Calculations on tetragonal La3AuIn2 (space group P4/mmm, no. 123) with DFT (r2SCAN) yield an average QTAIM charge of La of 1.27 e, an average QTAIM charge of Au of -1.47 e and an average QTAIM charge of In of -1.18 e.